crystal & space group & system & theory & remark & result \\
\hline
ordered In$_{0.4}$Al$_{0.6}$P & R3m, No. 160 & (11-20)-oriented surface, 4.0 Å thick film & DFT-HSE06 & - & ionization energy 6.22 eV \\
L12 SnPt$_{3}$ & - & Zn$_{\mathrm{Sn}}$ center, 25% Zn doping & DFT-r2SCAN & - & lattice constant a 3.992 Å; mean distance from the doped site to its 12 nearest neighbours 2.795 Å; change in volume per atom -2.487 % \\
Sn$_{5}$Co$_{2}$La$_{4}$ & C2/m, No. 12 & - & DFT-HSE06 & - & formation energy -0.60 eV per atom \\
α-TeO2 & P41212 & P substituting for Te, 1 in 8 & DFT-PBEsol & - & net spin moment of the cell 1 μB; largest spin moment on one atom 0.068 μB \\
LiRuO3 & R3c & (11-20) surface, 7.5 Å film & MS-PBEl & - & density of states within about 0.2 eV of the Fermi level 0.491 states/eV per atom \\
H$_{2}$HgNCl & Pmma, No. 51 & neutral V$_{\mathrm{N}}$ center, 40-atom supercell & r2SCAN+D3(BJ) & - & net spin moment of the cell 0.999 μB; largest spin moment on one atom 0.145 μB \\
Ir$_{3}$U & Pm-3m, No. 221 & (111)-oriented surface, 6.9 Å thick film & DFT-r2SCAN & - & work function 4.24 eV \\
Ga$_{2}$La$_{3}$Ge$_{4}$ & C2/m, No. 12 & (001)-oriented surface, 8.5 Å thick film & DFT-r2SCAN & - & calculated band gap 0.00 eV \\
PbTi$_{2}$Ba$_{3}$O$_{9}$ & P-3m1, No. 164 & - & optB88-vdW & - & calculated widest gap near the Fermi level 1.969 eV; calculated gap between filled and empty levels 1.969 eV \\
Nb2Cu & - & (001) film, about 9 Å thick, with V for the outermost Nb & HISS & - & magnetic moment 0.76 μB per atom \\
In$_{3}$Hg$_{2}$ZnBa$_{6}$ & Immm, No. 71 & - & DFT-PBEsol & - & formation energy -0.43 eV per atom \\
Ba2CoVO6 & Fm-3m & - & DFT-PBEsol & doubtful: the run may have ended in a false, metastable or unconverged electronic or spin state & density 6.688 g/cm³; mean distance to the nearest neighbour 2.084 Å; lattice constant a 7.815 Å; mean distance from Ba to its 12 nearest neighbours 2.763 Å \\
sodium hexafluorovanadate(III) (Na$_{3}$VF$_{6}$) & P2$_{1}$/c, No. 14 & Hg$_{\mathrm{Na}}$ center (7-fold site), 16.7% Hg doping & DFT-PBEsol & - & net spin moment of the cell 3 μB; largest spin moment on one atom 1.240 μB \\
In$_{3}$Ag$_{3}$LiBa$_{2}$Ge & P-4m2, No. 115 & - & DFT-r2SCAN & - & reflectance at 589 nm 63.93 %; refractive index at 589 nm 1.676; extinction coefficient at 589 nm 3.381; refractive index at 193 nm 0.866; extinction coefficient at 193 nm 1.624 \\
Fe$_{5}$Pt$_{4}$Mn & P4/m, No. 83 & - & DFT-r2SCAN & - & density of states within about 0.4 eV of the Fermi level 0.590 states/eV per atom; spin polarisation near the Fermi level -43.29 %; largest spin moment on one atom 3.732 μB \\
Rh5PdSe8 & F222 & S substituting for Se (next to 1 Pd and 3 Rh), 1 in 16 & DFT-PBEsol & - & density of states within about 0.4 eV of the Fermi level 0.518 states/eV per atom \\